{"formula": "Ba2RhVO6", "sg": "Fm-3m, No. 225", "xc": "DFT-HSE06", "remark": "without LO-TO splitting", "ω_max(Γ) [cm-1]": 757}
{"formula": "BaSnF6", "sg": "Fm-3m, No. 225", "xc": "DFT-r2SCAN", "remark": "without LO-TO splitting", "ω_max(Γ) [cm-1]": 602}
{"formula": "Pt5In", "sg": "P-62m", "case": "-1.6% biaxial strain in the (0001) plane", "xc": "DFT-r2SCAN", "remark": "without LO-TO splitting", "ω_max(Γ) [cm-1]": 182}
{"formula": "Au", "sg": "Fm-3m", "case": "-1.5% uniaxial strain along [001]", "xc": "DFT-r2SCAN", "avg. NN distance r_NN [Å]": 2.905, "smallest first-neighbour distance of gold [Å]": 2.905, "longest Au–neighbour distance in the first coordination sphere [Å]": 2.938}
{"formula": "Ti4Ir", "sg": "I4/m, No. 87", "xc": "MACE-MPA-0 (machine-learned potential)", "cell volume per atom [Å^3/atom]": 16}
{"formula": "VIrNi", "sg": "P6_3/mmc, No. 194", "xc": "DFT (LDA)", "D(E) averaged from about 0.2 eV below to about 0.2 eV above E_F [states/eV per atom]": 0.979}
{"formula": "InAl3AsSb3", "sg": "Cm", "case": "at 2 GPa", "xc": "GW (G₀W₀@HSE06)", "computed E_gap [eV]": 1.3}
{"formula": "PtAlF6", "sg": "C2/m, No. 12", "xc": "rVV10", "lowest zone-center optical phonon frequency (negative if imaginary) [cm-1]": 79.58}